First-principles data

[DFT (PBEsol)] Ca3NTe (space group R-3m), Se dopant on a Te site, substitution level 1/7: density of states N(E) averaged over approximately E_F ± 0.4 eV = 0.418 states/eV per atom